DFT results

According to r²SCAN, the (010) silver zinc phosphate surface [No. 14] has a surface energy of 0.58 J/m².